Simulation summary

crystal & space group & system & functional & density of states within about 0.2 eV of the Fermi level [states/eV per atom] \\
\hline
TiNbSnC & P63mc & on the lattice of TiNbGaC & PBEsol & 0.472 \\
Sr2Bi3 & Immm & - & HSE06 & 0.371 \\